| compound | space group | method | shear modulus of elasticity [GPa] | Young's modulus (Y) [GPa] |
|---|---|---|---|---|
| MgVO₂ | P2₁/c | r²SCAN | 99 | 247 |
| FeBe2 | Fd-3m | r²SCAN | 153 | 345 |
| zincblende beryllium sulfide | F-43m | r2SCAN+rVV10 | 70 | 170 |
| Ag4Cu5O10 | P-1 | r²SCAN | 18 | 50 |